Computed values

We ran r2SCAN with HSE06 band edges on O on S's site in LaGaOS2 (space group Pbcm) (site 4d at 0.34 0.51 0.25, in the growth that favours it most) and found that its defect formation energy of the 0 charge state for EF at the valence band edge is 1.08 eV.
We ran r²SCAN on the 197Au Mössbauer effect in Pt2AuGa2 (space group P4/mbm, #127) and found that its Au quadrupole splitting is 0.95 mm/s, its gold electric field gradient (Vzz) is 8.98 ×10²¹ V/m² and its ηQ(Au) is 0.00.
When holes in X2-Y2SiO5 (space group C2/c) is calculated with HSE06 + spin-orbit coupling, the peak relaxation-time-normalized power factor at 900 K is 16 ×10¹⁰ W/(m K² s).
We ran HSE06 on holes in BaDy2PdO5 (space group P4/mbm) and found that its Seebeck coefficient at 600 K and a carrier concentration of 1e+18 cm⁻³ is 823 μV/K, its Seebeck coefficient at 600 K and a carrier concentration of 1e+19 cm⁻³ is 624 μV/K, its Seebeck coefficient at 600 K and a carrier concentration of 1e+20 cm⁻³ is 427 μV/K and its Seebeck coefficient at 600 K and a carrier concentration of 1e+21 cm⁻³ is 234 μV/K.
We ran r²SCAN on LaIr4In2Ge4 (space group I-42m) and found that its Ir quadrupolar coupling magnitude is 249 MHz and its maximum iridium nuclear quadrupole resonance (NQR) frequency is 125 MHz.
When p-type conduction in YInTeO6 (space group P-31c, #163) is calculated with HSE06 + spin-orbit coupling (remark: The holes are so heavy that they may hop rather than move in bands, which the calculation assumes), the peak relaxation-time-normalized power factor at room temperature is 17 ×10¹⁰ W/(m K² s).
We ran r2SCAN+rVV10 with HSE06 band edges on the point defect Cd(i) in MgCdTe2 (space group Cm, #8) (remark: further charges may be stable) and found that its (2+/0) thermodynamic transition level above the valence band edge is 1.60 eV and its (2+/0) thermodynamic transition level below the conduction band edge is 0.78 eV.
We ran r²SCAN on Ti6Pd5Au (space group Immm, #71) and found that its gold electric field gradient (Vzz) is -11.4 ×10²¹ V/m², its ηQ(Au) is 0.01, its Au quadrupolar coupling magnitude is 151 MHz and its maximum gold nuclear quadrupole resonance (NQR) frequency is 75.6 MHz.